The reaction [C4H9S]* + Ru(chd)(CO)3 → [C4H9S]Ru(chd)(CO)2* + CO (Ru(chd)(CO)3 = tricarbonyl(1,3-cyclohexadiene)ruthenium) at a full inhibitor layer of butanethiol (bound by BuSH → C4H9S* + ½ H2; 5.7 per nm²) on bare ruthenium(0001) (1.57 nm² surface unit cell, gas-phase pressure of 10 Pa) was studied in transition-state theory on r2SCAN+rVV10 (remark: not checked against measurements; from a constrained structure, not a true saddle; with estimated vibrations), where its log10 A (s⁻¹), reaction from the adsorbed state, 250 °C equals 10.2 and its log10 of the rate constant from the adsorbed state in s⁻¹ at 250 °C equals -50.9. Within PBE0-D3(BJ)//ωB97X-D3(BJ), the electron-induced dipolar dissociation of gaseous CHF=CH into H⁻ and CHFC⁺ (parent molecule: 2-fluorovinyl radical) (remark: not checked against measurements) is found to have a thermodynamic threshold energy at 0 K of 14.52 eV. Within ωB97X-D3(BJ), gaseous GeCl2(OMe)⁺ (singlet, cation of: dichloro(methoxo)germanium) is found to have a net Hirshfeld charge on the Ge atom of 0.76 e, a minimum Hirshfeld charge on a single Cl atom of 0.08 e, a most positive Hirshfeld charge on a single Cl atom of 0.10 e and a Hirshfeld fragment charge of CH3O of 0.06 e. interstitial fluorine at the coincidence interface joining Si-terminated CoSi2(111) and N-terminated WC-type TaN(0001) (1 solute per 0.86 nm², 7:12 surface unit cell match, twist angle 10.9°, TaN strain -2.2% and -2.2%) was studied in r2SCAN meta-GGA (remark: not checked against measurements; an idealized interface, with no sites tried inside the TaN; a lower structure may exist; the clean interface may be only metastable; the fracture surfaces are metastable; the conductor would break within itself first), where its interstitial-solute segregation energy to the TaN fracture surface from bulk CoSi2 (negative for favorable segregation) equals -5.97 eV. Within HSE06-D3(BJ)//r2SCAN+rVV10, the reaction Hf(NMe2)3* → Hf(NMe2)2* + NMe2* (further dissociation; following Hf(NMe2)4 → Hf(NMe2)3* + NMe2*; the grafted Hf is bonded to three O of the surface) on bare monoclinic HfO2(-111) (1.31 nm² cell) (remark: not checked against measurements) is found to have a reaction energy of 1.35 eV. Within r2SCAN+rVV10, a single Cu adatom at an Ru-substituted A-type step of Cu(111), with every second edge atom replaced by Ru (remark: this method missed its lab check on barriers; the added element's arrangement is assumed) is found to have an energy barrier for adatom hops across the upper terrace of 0.098 eV, a barrier to adatom hopping along the ascending step edge, on the lower terrace side of 0.361 eV, a step-edge crossing barrier for a downward hop, referenced to the adatom at the upper edge of 0.446 eV, an additional step-edge barrier for hopping down, taken as descent saddle energy minus terrace saddle energy of 0.281 eV, a downhill exchange barrier at the step, from the upper edge of 0.064 eV and a Schwoebel barrier for exchange at the step edge (descent saddle less terrace saddle) of -0.102 eV. An O atom (bonded to C, and to Ti of the surface) of intact adsorbed acetylacetone (enol) on bare (001) surface of C54-TiSi2 (coverage = 0.64/nm2) was studied in PBEsol ΔSCF on r2SCAN+rVV10 geometries (remark: not checked against measurements; the thin slab distorts; the surface is metastable, as it has a lower form), where its core-level O 1s binding-energy shift (relative to O bonded to C in gaseous Hacac, after adding the adsorbate-free surface's work function) equals -1.92 eV. the reaction Ni(PF3)4(g) + 2 SiCl4(g) + 4 H2(g) → NiSi2(s) + 4 PF3(g) + 8 HCl(g) was studied in RPBE//rev-vdW-DF2 (remark: this method missed its lab check, putting depositions too far uphill), where its reaction energy (electronic) equals 6.00 eV, its free energy of reaction, ΔGr, at 200 °C and a partial pressure of 1 bar for each gas equals 1.90 eV, its free energy of reaction, ΔGr, at 300 °C and a partial pressure of 1 bar for each gas equals 1.10 eV and its free energy of reaction, ΔGr, at 400 °C and a partial pressure of 1 bar for each gas equals 0.32 eV. wurtzite GaN doped with Si (12.5% of cation sites), charge-compensated by cation vacancies (4.17% of cation sites) (0 GPa, one Ga40Si6N48 quasirandom supercell, spatially uniform +P to −P switching through P6_3/mmc) was studied in r2SCAN+rVV10 (remark: this method missed its lab check; real films switch at far lower fields), where its homogeneous-switching coercive field from the path's steepest slope, forward equals 39.7 MV/cm and its backward-switching intrinsic Ec, from the steepest gradient of the energy–polarization path equals 38.6 MV/cm. Within HSE06 on r2SCAN geometries, an O atom (bonded to 2 In, 1 Ga and 1 Zn; 3.70 Å from the defect) at interstitial H (charge -1; as H on metal; nearest metals Ga at 1.6 Å, Zn at 2.3 Å, Zn at 2.5 Å, In at 3.1 Å and Ga at 3.1 Å) in amorphous phase of InGaZnO4 (270 K/ps quench) (remark: such values missed their lab check; a learned potential made the glass; usually not the lowest form at this charge) is found to have a nuclear quadrupole coupling constant C_Q of ¹⁷O of 1.73 MHz. Within r2SCAN+rVV10, the etch step (*O)3SiF + PF3(g) → (*O)2SiF2 + *OPF2 (PF3 breaking the Si-O back bond) on α-cristobalite SiO2(101) surface with 4.9 single silanols/nm² (cell area 1.63 nm²) is found to have a Si-F distance at the transition state (a bond that the reaction forms) of 2.08 Å, a O-P distance at the transition state (a bond that the reaction forms) of 2.08 Å, a fluorine–phosphorus separation in the transition state for the bond that breaks of 1.83 angstrom and a silicon–oxygen separation in the transition state for the bond that breaks of 1.71 angstrom. Within r2SCAN+rVV10, the reaction O-H* + HfCl4 → O-HfCl3* + HCl at a full inhibitor layer of ethanol (bound by EtOH + OH* → C2H5O* + H2O; 5.4 per nm²) on non-crystalline Al2O3 with 7.2 surface OH groups per square nanometer (surface cell area 1.11 nm²) (remark: one patch of a glass that a learned potential made; the slab has a lower form) is found to have a transition-state Bader charge of the reacting O atom of -1.61 e, a transition-state Bader charge of the reacting H atom of 0.35 e, a transition-state Bader charge of the reacting Hf atom of 2.52 e and a transition-state Bader charge of the reacting Cl atom of -0.37 e.